Computed values

HSE06 hybrid DFT run on Al5As2InSb4 in P3m1, Zn(Al) (site 3 of 5), 1 of 20 replaced finished: computed widest DOS gap near the Fermi level EF = 1.035 eV, computed highest occupied to lowest unoccupied eigenvalue gap = 0.000 eV
Stillinger-Weber (force field) run on CdTe (cadmium telluride) in Pnma, (100) surface, 14.1 Å thick finished: surface energy σ = 0.16 J m⁻²